First-principles data

zircon-type LuVO4 [I41/amd], +2% uniaxial strain along [110], other dimensions held | DFT (r2SCAN) | E_strain 2.921 meV per atom | σ_uniaxial (tensile > 0) 3.598 GPa
alpha-AgGaO2, under biaxial strain of -2% in the (0001) plane | LAK | E_strain 10.57 meV per atom | average in-plane stress (σxx + σyy)/2 (tensile > 0) -6.448 GPa
YGe3 [Cmcm, No. 63], -1% [010] uniaxial strain | CHGNet 0.3.0 (machine-learned potential) | E_strain 0.216 meV per atom | σ_uniaxial (tensile > 0) -0.324 GPa
AgNCO [Cmcm, No. 63], under biaxial strain of +1% in the (100) plane | DFT (LDA) (remark: doubtful: it relaxed to a cell whose proportions differ from the given one's by over 8%) | E_strain 0.467 meV per atom | average in-plane stress (σxx + σyy)/2 (tensile > 0) 0.690 GPa
ordered Hg0.5Zn0.5Se0.5S0.5 [Cc, No. 9], +1.2% [010] uniaxial strain | Stillinger-Weber (force field) | E_strain 0.842 meV per atom | σ_uniaxial (tensile > 0) 0.897 GPa
ZnCd4S2Se3 [R3m], +1% biaxial strain in the (0001) plane | DFT (r2SCAN) | E_strain 1.472 meV per atom | average in-plane stress (σxx + σyy)/2 (tensile > 0) 0.889 GPa
InGaAlAs3 [P3m1, No. 156], +3% [0001] uniaxial strain | PET-MAD-S 1.6+D3(BJ) (machine-learned potential) | E_strain 7.723 meV per atom | σ_uniaxial (tensile > 0) 3.435 GPa
B1 ZnO, +0.75% [001] uniaxial strain | DFT (LDA) | E_strain 0.226 meV per atom | σ_uniaxial (tensile > 0) 1.126 GPa
CoGe2 [Cmce, No. 64], (100) in-plane biaxial strain of +3%, no out-of-plane cell relaxation | PET-MAD-S 1.6 (machine-learned potential) | E_strain 21.29 meV per atom | average in-plane stress (σxx + σyy)/2 (tensile > 0) 7.585 GPa
YSc2In2N5 [R-3m, No. 166], under biaxial strain of -0.75% in the (0001) plane | DFT (r2SCAN) | E_strain 2.125 meV per atom | average in-plane stress (σxx + σyy)/2 (tensile > 0) -3.336 GPa
Ge4Sn2S4TeSe [Cm, No. 8], under biaxial strain of -0.5% in the (001) plane | DFT (r2SCAN) (remark: doubtful: it relaxed to a cell whose proportions differ from the given one's by over 8%) | E_strain 0.232 meV per atom | average in-plane stress (σxx + σyy)/2 (tensile > 0) -0.303 GPa
CaO2 [Immm, No. 71], under biaxial strain of -1.5% in the (100) plane | DFT (r2SCAN) | E_strain 3.229 meV per atom | average in-plane stress (σxx + σyy)/2 (tensile > 0) -2.675 GPa
Ti2Se3 [R-3c], +1% biaxial strain in the (0001) plane | MACE-MPA-0 (machine-learned potential) | E_strain 1.388 meV per atom | average in-plane stress (σxx + σyy)/2 (tensile > 0) 1.046 GPa
Li2AlIrO4 [P2/m, No. 10], under biaxial strain of -2% in the (100) plane | MACE-MPA-0 (machine-learned potential) | E_strain 9.091 meV per atom | average in-plane stress (σxx + σyy)/2 (tensile > 0) -8.316 GPa
In3GaPSb3 [Pm], +1.5% shear strain between [001] and [010] | DFT (PBEsol) | E_strain 0.531 meV per atom | tangential stress 0.375 GPa
zinc-blende ZnS [F-43m, No. 216], under biaxial strain of -3% in the (111) plane | DFT (PBEsol) | E_strain 18.73 meV per atom | average in-plane stress (σxx + σyy)/2 (tensile > 0) -5.143 GPa